DFT results

A Ga atom (bonded to 4 O; 3.84 Å from the defect) at an O vacancy (charge +2; the missing O was bonded to 2 In, 1 Ga and 1 Zn; nearest metals Ga at 2.1 Å, In at 2.4 Å, Zn at 2.6 Å, In at 2.8 Å and Zn at 3.2 Å) in amorphous-phase InGaZnO4 was studied in HSE06 on r²SCAN geometries (remark: such values missed their lab check; a learned potential made the glass; includes a lasting rearrangement of the glass), where its ⁷¹Ga C_Q equals 22.1 MHz.
A Ga atom (bonded to 5 O; 3.20 Å from the defect) at an O vacancy holding two H (charge 0; as two H on metals; the missing O was bonded to 3 Ga; nearest metals Ga at 1.7 Å, Ga at 1.9 Å, Ga at 2.1 Å, Ga at 2.9 Å and Ga at 3.2 Å) in amorphous Ga2O3 was studied in r²SCAN (remark: such values missed their lab check; a learned potential made the glass; the sign means little, as η is near 1), where its ⁷¹Ga C_Q equals -8.5 MHz and its electric-field-gradient (EFG) asymmetry η equals 0.98.